Calculated properties

Calculations on gaseous Si(allyl)H3⁺ (doublet, cation of: (allyl)silane) with ωB97X-D3(BJ) yield a largest H-Si-allyl angle of 127 degrees.